According to RPBE, an individual Al atom on the (0001) surface of Co has a distance to the closest Co atom at the energetically most favorable site of 2.42 angstrom, a vertical distance above the outermost atom of the clean surface, at the minimum-energy site of 1.93 angstrom, a net Bader charge at the lowest-energy adsorption site of 0.82 e, an unsigned Hirshfeld spin moment of the adatom in its ground-state adsorption site of 0.06 μB and a hcp versus fcc hollow energy difference, hcp minus fcc of 0.028 eV.